Calculated properties

compound  system  theory  remark  result
(0001) face of beta-Si₃N₄ carrying 6.0 NH₂ sites and 6.0 NH sites per nm²  band of the symmetric C-H stretch of CH3 bonded to N (2 modes per cell) at the reacting site after the step N-Hf(NH2)(NMe2)2* + NH3 → N-Hf(NH2)2(NMe2)* + HNMe2 (earlier: Hf(NMe2)4 binds at N-H and loses NMe2 as HNMe2, then NH3 replaces the grafted group's NMe2 with NH2, releasing HNMe2), cell area 1.5 nm²  DFT-PBEsol  another conformer than in r2SCAN+rVV10; the product may have lower forms  ⟨d⟩ of the stretching bonds 1.114 Å
V_Si close to the interface between nitrided SiO₂ and the polar faces of 4H-SiC  3.2 Å into the 4H-SiC from interface 1 (4H-SiC Si face (0001), SiO₂ nitrided)  DFT (r2SCAN)  one site in one model; one charge is only metastable; the same calculation in HSE06 missed its lab check  thermodynamic transition level ε(-3/-4) relative to the 4H-SiC valence band maximum 2.88 eV
V_Si at the Si/W-terminated C11b WSi₂(110) surface  ideal bulk-truncated surface  DFT (r2SCAN)  this method missed its lab check on pure metals' adatoms; this ideal face wouldn't be stable in equilibrium; may not be converged with the cell's size  total activation energy of diffusion (E_form + E_mig) in the [1̄10] direction, stoichiometric crystal at 300 °C 2.09 eV; Arrhenius activation energy for diffusion (formation + migration) at right angles to [1̄10], stoichiometric material at 300 °C 2.09 eV
amorphous InGaZnO_x (In/Ga/Zn molar ratio 1/1/2)  In atom (bonded to 5 O; 3.07 Å from the defect) at an O vacancy with one H 2.1 Å away (charge -1; as H on metal; the missing O was bonded to 2 Ga and 1 Zn; the metals nearest to the vacant site are Ga at 1.4 Å, Ga at 1.4 Å, Zn at 2.1 Å, In at 3.1 Å and Zn at 3.1 Å)  DFT (r2SCAN)  not checked against measurements; a learned potential made the glass; metals trap two of the electrons, and in HSE06 such forms are almost never as stable as charge +1; without the cell's charged background, about 0.2 eV higher per unit of positive charge; with the core hole its sign may differ  initial-state ΔBE(In 1s) vs. the In mean in the defect-free film 0.15 eV; initial-state In 1s core-level binding energy shift relative to the same atom in the defect-free structure 0.10 eV
reaction HfCp2Cl2* → HfCpCl2* + (Cp)* on Si-terminated HfSi(210) (axes b < c < a)  -  r2SCAN+rVV10//rev-vdW-DF2  the same calculation in rev-vdW-DF2 missed its lab check; DFT didn't follow the whole path  forward activation barrier from the adsorbed reactant 1.01 eV; transition-state energy relative to the gas-phase reactant -1.08 eV
thermal atomic layer deposition of CoSi₂ by sequential exposure of the Si-terminated CoSi₂(111) surface to Co(Me-amd)2 and SiH₂I₂  doses: 10 Pa for 2 s then 100 Pa for 10 s, with 5 s purges, Me-amd: N,N'-dimethylacetamidinate  a mean-field microkinetic model on optB88-vdW//rev-vdW-DF2 (worse than guessing on published processes)  this model missed its lab check; growth from the precursor alone may be false; the precursor already loosens a ligand as it lands; the model has no sink for the precursor's carbon, so any that stays limits growth; no growth of CoSi2, with solid C favoured; that may be false, as this functional puts deposition too far uphill  net GPC (Co, 100 °C) 0.00 atoms/nm²; net GPC (Si, 100 °C) 0.00 atoms/nm²
sapphire (Al₂O₃)  Re_Al, charge +2, spin 1, about C1 symmetry, nucleus: O with 3 Al at 1.91 to 2.10 Å and 1 Re at 1.99 Å, 1.99 Å from the atom with the most spin  r2SCAN on HSE06 geometries  in a test radical the isotropic part was over 25% off the all-electron value  ¹⁷O isotropic hyperfine coupling constant -4.64 MHz; electron–nuclear dipolar coupling constant T for ¹⁷O (A∥ = A_iso + 2T) -3.54 MHz
alpha-GaN  (Hᵢ–Li_Ga) defect complex, charge 0, spin 1/2, about Cs symmetry, nucleus: Ga with 4 N at 1.94 to 1.95 Å, 3.53 Å from the atom with the most spin  DD-PBE0 on HSE06 geometries  -  ⁶⁹Ga quadrupole coupling constant -1.74 MHz; local spin population from Voronoi analysis -0.002 electrons